First-principles data

Crystal	System	Method	Remark	Shortest edge of the pseudocubic cell [Å]	Middle edge of the pseudocubic cell [Å]	Longest edge of the pseudocubic cell [Å]
antipolar orthorhombic (Pbca) ZrO2 with Ce on 6.25% of the cation sites, with the dopants filling adjacent cation planes in turn, normal to the polar phase's c axis	σ = 0, Zr$_{30}$Ce$_{2}$O$_{64}$ supercell	PBEsol	-	5.053	5.095	5.265
monoclinic P21/c ZrO$_{2}$	ε$_{xx}$ = ε$_{yy}$ = +2% referred to the polar phase's (111) plane, this phase's own lowest-energy orientation	r2SCAN+rVV10	not checked against measurements	4.973	5.131	5.342
antipolar orthorhombic Pbca HfO$_{2}$ with a germanium cation fraction of 18.8%	no applied stress, one SQS realization with cell contents Hf$_{26}$Ge$_{6}$O$_{64}$	r2SCAN	not checked against measurements	4.979	5.039	5.181
antipolar orthorhombic Pbca Hf$_{0.5}$Zr$_{0.5}$O$_{2}$ with a magnesium cation fraction of 9.38% and a compensating oxygen-vacancy concentration of 4.69% of O sites	no applied stress, one SQS realization with cell contents Zr$_{15}$Hf$_{14}$Mg$_{3}$O$_{61}$	LDA	not checked against measurements	4.981	5.033	5.132
tetragonal (P42/nmc) Hf0.5Zr0.5O2 with Mn on 3.12% of the cation sites and compensating vacancies on 1.56% of the O sites	stress-free, one quasi-random Zr16Hf15MnO63 cell	PBEsol	not checked against measurements	5.061	5.061	5.163
P21/c-phase HfO$_{2}$ with 6.25% of cation sites Al, 3.12% of cation sites Si and 1.56% of O sites vacant to compensate charge	no applied stress, one SQS realization with cell contents Hf$_{29}$Al$_{2}$SiO$_{63}$	r2SCAN	not checked against measurements	5.104	5.117	5.318
HfO$_{2}$:Lu (12.5 cat%) in the monoclinic P21/c phase with compensating V_O on 3.12% of sites	no applied stress, one SQS realization with cell contents Hf$_{28}$Lu$_{4}$O$_{62}$	PBEsol	not checked against measurements	5.147	5.179	5.303
HfO$_{2}$:Ba (3.12 cat%) in the monoclinic P21/c phase with compensating V_O on 1.56% of sites	ε$_{xx}$ = ε$_{yy}$ = +1% referred to the polar phase's (001) plane, this phase's own lowest-energy orientation, one SQS realization, Hf$_{31}$BaO$_{63}$	r2SCAN	not checked against measurements	5.083	5.250	5.322